Computed values

formula; symmetry; system; theory; remark; result
orthorhombic ZrPtSi; #62; r2SCAN-optimized geometry with lattice parameters b < a < c; r2SCAN+SOC; its Fermi surface is small, so slight doping could change this greatly; "ballistic conductance per unit area across the (001) plane 0.0446 ×10¹⁵ S/m²; ballistic conductance per unit area across the (100) plane 0.0413 ×10¹⁵ S/m²; ballistic conductance per unit area across the (010) plane 0.0591 ×10¹⁵ S/m²; ballistic conductance per unit area across the (110) plane 0.0564 ×10¹⁵ S/m²; ballistic conductance per unit area across the (101) plane 0.0431 ×10¹⁵ S/m²; ballistic conductance per unit area across the (011) plane 0.0565 ×10¹⁵ S/m²"
LuRh3B2; P6/mmm; r2SCAN structure; PBEsol; -; "ballistic conductance per unit area across the (0001) plane 0.978 ×10¹⁵ S/m²; ballistic conductance per unit area across the (10-10) plane 0.317 ×10¹⁵ S/m²; ballistic conductance per unit area across the (11-20) plane 0.321 ×10¹⁵ S/m²; ballistic conductance per unit area across the (10-11) plane 0.834 ×10¹⁵ S/m²"
MgAgSb; F-43m; r2SCAN structure; r2SCAN; without dispersion, so weakly bound layers or chains may lie too far apart; "ballistic conductance per unit area across the (001) plane 0.138 ×10¹⁵ S/m²; ballistic conductance per unit area across the (110) plane 0.141 ×10¹⁵ S/m²; ballistic conductance per unit area across the (111) plane 0.142 ×10¹⁵ S/m²"
orthorhombic LuPd2Si; #62; r²SCAN geometry, cell setting with c < b < a; r2SCAN+SOC; -; "ballistic conductance per unit area across the (001) plane 0.195 ×10¹⁵ S/m²; ballistic conductance per unit area across the (100) plane 0.220 ×10¹⁵ S/m²; ballistic conductance per unit area across the (010) plane 0.345 ×10¹⁵ S/m²; ballistic conductance per unit area across the (110) plane 0.281 ×10¹⁵ S/m²; ballistic conductance per unit area across the (101) plane 0.212 ×10¹⁵ S/m²; ballistic conductance per unit area across the (011) plane 0.253 ×10¹⁵ S/m²"
B2 ScAl; #221; structure optimized with r2SCAN; r2SCAN; -; "ballistic conductance per unit area across the (001) plane 0.377 ×10¹⁵ S/m²; ballistic conductance per unit area across the (110) plane 0.385 ×10¹⁵ S/m²; ballistic conductance per unit area across the (111) plane 0.378 ×10¹⁵ S/m²"
Re2P; Pnma; r2SCAN structure, axes b < a < c; r2SCAN; -; ballistic conductance per unit area across the (111) plane 0.566 ×10¹⁵ S/m²
Ni3Sn; Pmmn; with the a axis shorter than b; PBEsol; not checked against measurements; "ballistic conductance per unit area across the (001) plane 0.757 ×10¹⁵ S/m²; ballistic conductance per unit area across the (100) plane 0.780 ×10¹⁵ S/m²; ballistic conductance per unit area across the (010) plane 0.681 ×10¹⁵ S/m²; ballistic conductance per unit area across the (110) plane 0.767 ×10¹⁵ S/m²; ballistic conductance per unit area across the (101) plane 0.818 ×10¹⁵ S/m²; ballistic conductance per unit area across the (011) plane 0.703 ×10¹⁵ S/m²"
orthorhombic SrCdGe; #62; r2SCAN-optimized geometry with lattice parameters b < a < c; LAK; its Fermi surface is small, so slight doping could change this greatly; "ballistic conductance per unit area across the (001) plane 0.0341 ×10¹⁵ S/m²; ballistic conductance per unit area across the (100) plane 0.0234 ×10¹⁵ S/m²; ballistic conductance per unit area across the (010) plane 0.0308 ×10¹⁵ S/m²; ballistic conductance per unit area across the (110) plane 0.0291 ×10¹⁵ S/m²; ballistic conductance per unit area across the (101) plane 0.0301 ×10¹⁵ S/m²; ballistic conductance per unit area across the (011) plane 0.0318 ×10¹⁵ S/m²"
filled skutterudite BaPt4Ge12; -; structure optimized with r2SCAN; r2SCAN; -; "ballistic conductance per unit area across the (001) plane 0.382 ×10¹⁵ S/m²; ballistic conductance per unit area across the (110) plane 0.386 ×10¹⁵ S/m²; ballistic conductance per unit area across the (111) plane 0.388 ×10¹⁵ S/m²"
ScFeB4; Pbam; r2SCAN structure, axes c < a < b; PBEsol; -; "ballistic conductance per unit area across the (001) plane 0.347 ×10¹⁵ S/m²; ballistic conductance per unit area across the (100) plane 0.340 ×10¹⁵ S/m²; ballistic conductance per unit area across the (010) plane 0.369 ×10¹⁵ S/m²; ballistic conductance per unit area across the (110) plane 0.342 ×10¹⁵ S/m²; ballistic conductance per unit area across the (101) plane 0.350 ×10¹⁵ S/m²; ballistic conductance per unit area across the (011) plane 0.348 ×10¹⁵ S/m²"
orthorhombic La2Zn5Sn; #63; geometry optimized at the r²SCAN level, axis convention a < c < b; r2SCAN; -; ballistic conductance per unit area across the (111) plane 0.334 ×10¹⁵ S/m²
CaIn; Pm-3m; r2SCAN structure; r2SCAN+SOC; the lattice has imaginary phonons at 295 K in one or more functionals; "ballistic conductance per unit area across the (001) plane 0.488 ×10¹⁵ S/m²; ballistic conductance per unit area across the (110) plane 0.598 ×10¹⁵ S/m²; ballistic conductance per unit area across the (111) plane 0.658 ×10¹⁵ S/m²"
perovskite LaPdO3; -; after r2SCAN structural relaxation, unit cell with c < a < b; PBEsol; -; ballistic conductance per unit area across the (111) plane 0.409 ×10¹⁵ S/m²
orthorhombic YNiAl2; #63; geometry optimized at the r²SCAN level, axis convention a < c < b; r2SCAN+SOC; -; "ballistic conductance per unit area across the (001) plane 0.292 ×10¹⁵ S/m²; ballistic conductance per unit area across the (100) plane 0.523 ×10¹⁵ S/m²; ballistic conductance per unit area across the (010) plane 0.346 ×10¹⁵ S/m²; ballistic conductance per unit area across the (110) plane 0.517 ×10¹⁵ S/m²; ballistic conductance per unit area across the (101) plane 0.484 ×10¹⁵ S/m²; ballistic conductance per unit area across the (011) plane 0.354 ×10¹⁵ S/m²"
cubic Ca3Ag8; #229; structure optimized with r2SCAN; r2SCAN; -; "ballistic conductance per unit area across the (001) plane 0.359 ×10¹⁵ S/m²; ballistic conductance per unit area across the (110) plane 0.364 ×10¹⁵ S/m²; ballistic conductance per unit area across the (111) plane 0.367 ×10¹⁵ S/m²"
delta′-Ti2N; #141; structure optimized with r2SCAN; r2SCAN; -; "ballistic conductance per unit area across the (001) plane 0.334 ×10¹⁵ S/m²; ballistic conductance per unit area across the (100) plane 0.438 ×10¹⁵ S/m²; ballistic conductance per unit area across the (110) plane 0.467 ×10¹⁵ S/m²; ballistic conductance per unit area across the (101) plane 0.431 ×10¹⁵ S/m²; ballistic conductance per unit area across the (111) plane 0.456 ×10¹⁵ S/m²"
NP-LaPtSn; -; r2SCAN-optimized geometry with lattice parameters b < a < c; r2SCAN; -; "ballistic conductance per unit area across the (001) plane 0.288 ×10¹⁵ S/m²; ballistic conductance per unit area across the (100) plane 0.294 ×10¹⁵ S/m²; ballistic conductance per unit area across the (010) plane 0.482 ×10¹⁵ S/m²; ballistic conductance per unit area across the (110) plane 0.433 ×10¹⁵ S/m²; ballistic conductance per unit area across the (101) plane 0.300 ×10¹⁵ S/m²; ballistic conductance per unit area across the (011) plane 0.450 ×10¹⁵ S/m²"
orthorhombic YPdGe; #44; geometry optimized at the r²SCAN level, axis convention a < c < b; PBEsol; -; "ballistic conductance per unit area across the (001) plane 0.205 ×10¹⁵ S/m²; ballistic conductance per unit area across the (100) plane 0.413 ×10¹⁵ S/m²; ballistic conductance per unit area across the (010) plane 0.198 ×10¹⁵ S/m²; ballistic conductance per unit area across the (110) plane 0.407 ×10¹⁵ S/m²; ballistic conductance per unit area across the (101) plane 0.375 ×10¹⁵ S/m²; ballistic conductance per unit area across the (011) plane 0.207 ×10¹⁵ S/m²"
cubic Li2AuGe; #216; structure optimized with r2SCAN; PBEsol; -; "ballistic conductance per unit area across the (001) plane 0.683 ×10¹⁵ S/m²; ballistic conductance per unit area across the (110) plane 0.677 ×10¹⁵ S/m²; ballistic conductance per unit area across the (111) plane 0.688 ×10¹⁵ S/m²"
hexagonal LuCuSn; #194; structure optimized with r2SCAN; r2SCAN+SOC; -; "ballistic conductance per unit area across the (0001) plane 0.222 ×10¹⁵ S/m²; ballistic conductance per unit area across the (10-10) plane 0.338 ×10¹⁵ S/m²; ballistic conductance per unit area across the (11-20) plane 0.347 ×10¹⁵ S/m²; ballistic conductance per unit area across the (10-11) plane 0.329 ×10¹⁵ S/m²"
full-Heusler Ni2TiSn; -; structure optimized with r2SCAN; LAK; the lattice has imaginary phonons at 295 K in one or more functionals; "ballistic conductance per unit area across the (001) plane 0.544 ×10¹⁵ S/m²; ballistic conductance per unit area across the (110) plane 0.560 ×10¹⁵ S/m²; ballistic conductance per unit area across the (111) plane 0.583 ×10¹⁵ S/m²"
CaPdIn2; Cmcm; r2SCAN structure, axes a < c < b; HSE06; -; ballistic conductance per unit area across the (111) plane 0.479 ×10¹⁵ S/m²
Cu3Ti-type Cu3Sn; -; with b the longer of the a and b axes; RPBE; not checked against measurements; "ballistic conductance per unit area across the (111) plane 0.725 ×10¹⁵ S/m²; ballistic conductance per area, mean over all planes 0.721 ×10¹⁵ S/m²"
FeB-type YPt; -; structure optimized with r2SCAN, axes chosen so that a > c > b; HSE06; -; ballistic conductance per unit area across the (111) plane 0.467 ×10¹⁵ S/m²
orthorhombic HfGe2; #63; after r2SCAN structural relaxation, unit cell with c < a < b; PBEsol; -; ballistic conductance per unit area across the (111) plane 0.386 ×10¹⁵ S/m²
B2 MgRh; -; -; TASK; not checked against measurements; "ballistic conductance per unit area across the (001) plane 0.951 ×10¹⁵ S/m²; ballistic conductance per unit area across the (110) plane 0.969 ×10¹⁵ S/m²; ballistic conductance per unit area across the (111) plane 1.01 ×10¹⁵ S/m²; ballistic conductance per area, mean over all planes 0.972 ×10¹⁵ S/m²"
C15 Al2Lu; -; -; r2SCAN; not checked against measurements; "ballistic conductance per unit area across the (001) plane 0.519 ×10¹⁵ S/m²; ballistic conductance per unit area across the (110) plane 0.533 ×10¹⁵ S/m²; ballistic conductance per unit area across the (111) plane 0.539 ×10¹⁵ S/m²; ballistic conductance per area, mean over all planes 0.532 ×10¹⁵ S/m²"
tetragonal TlCu6S4; #139; structure optimized with r2SCAN; PBEsol; -; "ballistic conductance per unit area across the (001) plane 0.106 ×10¹⁵ S/m²; ballistic conductance per unit area across the (100) plane 0.265 ×10¹⁵ S/m²; ballistic conductance per unit area across the (110) plane 0.237 ×10¹⁵ S/m²; ballistic conductance per unit area across the (101) plane 0.263 ×10¹⁵ S/m²; ballistic conductance per unit area across the (111) plane 0.236 ×10¹⁵ S/m²"
D022 NbPd3; I4/mmm; -; LAK; not checked against measurements; "ballistic conductance per unit area across the (001) plane 0.441 ×10¹⁵ S/m²; ballistic conductance per unit area across the (100) plane 0.599 ×10¹⁵ S/m²; ballistic conductance per unit area across the (110) plane 0.645 ×10¹⁵ S/m²; ballistic conductance per unit area across the (101) plane 0.570 ×10¹⁵ S/m²; ballistic conductance per unit area across the (111) plane 0.623 ×10¹⁵ S/m²; ballistic conductance per area, mean over all planes 0.563 ×10¹⁵ S/m²"
D022 Al3V; #139; TiAl3 prototype, Pearson symbol tI8; PBEsol; not checked against measurements; "ballistic conductance per unit area across the (001) plane 0.123 ×10¹⁵ S/m²; ballistic conductance per unit area across the (100) plane 0.0968 ×10¹⁵ S/m²; ballistic conductance per unit area across the (110) plane 0.0935 ×10¹⁵ S/m²; ballistic conductance per unit area across the (101) plane 0.106 ×10¹⁵ S/m²; ballistic conductance per unit area across the (111) plane 0.0998 ×10¹⁵ S/m²; ballistic conductance per area, mean over all planes 0.109 ×10¹⁵ S/m²"
orthorhombic Sr3Al2Si2; #71; structure optimized with r2SCAN, axes chosen so that c > b > a; PBEsol; -; "ballistic conductance per unit area across the (001) plane 0.0600 ×10¹⁵ S/m²; ballistic conductance per unit area across the (100) plane 0.262 ×10¹⁵ S/m²; ballistic conductance per unit area across the (010) plane 0.186 ×10¹⁵ S/m²; ballistic conductance per unit area across the (110) plane 0.246 ×10¹⁵ S/m²; ballistic conductance per unit area across the (101) plane 0.257 ×10¹⁵ S/m²; ballistic conductance per unit area across the (011) plane 0.182 ×10¹⁵ S/m²"
orthorhombic Hf3Ni2Si3; #63; structure optimized with r2SCAN, axes chosen so that c > b > a; LAK; -; "ballistic conductance per unit area across the (001) plane 0.447 ×10¹⁵ S/m²; ballistic conductance per unit area across the (100) plane 0.314 ×10¹⁵ S/m²; ballistic conductance per unit area across the (010) plane 0.449 ×10¹⁵ S/m²; ballistic conductance per unit area across the (110) plane 0.345 ×10¹⁵ S/m²; ballistic conductance per unit area across the (101) plane 0.332 ×10¹⁵ S/m²; ballistic conductance per unit area across the (011) plane 0.444 ×10¹⁵ S/m²"